DFT results

According to rev-vdW-DF2, outward migration of hydrogen at Ru(10-11) (7 H adatoms per cell (10.6 per nm²), the least tightly bound one going from its lowest-energy absorbed state 2.15–4.3 Å deep to the lowest-energy one up to 2.15 Å deep, the rest staying on the surface) (remark: not checked against measurements) has an overall barrier (without zero-point energy) of 0.81 eV, a zero-point correction to the barrier of 0.05 eV and a rate prefactor (300 °C) of 8.9e+12 s⁻¹.

According to HSE06-D3(BJ)//r2SCAN+rVV10, the reaction O-H* + Ta(NtBu)(NEt2)3 → O-Ta(NtBu)(NEt2)2* + HNEt2 (first ligand exchange) on hydroxylated α-Al2O3(0001) with 15.3 bridging OH/nm² (surface supercell of 1.37 nm²) (remark: r2SCAN+rVV10 missed its lab check on barriers; includes a rearrangement after desorption) has an overall barrier (largest rise from any state to a later one, desorption included) of 1.08 eV.

At the r2SCAN+rVV10 level, the etch step (*O)3Si(OSi(CH3)3) + HF(g) + H2O(g) → (*O)2SiF(OSi(CH3)3) + *OH + H2O(g) (HF breaking the Si-O back bond, with H2O as the proton's relay) on SiO2 (amorphous) with 2.1 × 10¹⁴ OSiMe3/cm² and 2.1 × 10¹⁴ OH/cm² (initial coordination shell of the reacting Si: 4 O at 1.59, 1.61, 1.65 and 1.65 Å, scissile bond 1.61 Å, supercell area 1.45 nm²) (remark: this method missed its lab check on barriers; a better way to the gas may need less; one patch of a glass that a learned potential made; one site of one small amorphous model; the saddle covers only part of the step) shows an overall barrier (largest rise from any state to a later one, desorption included) of 0.95 eV.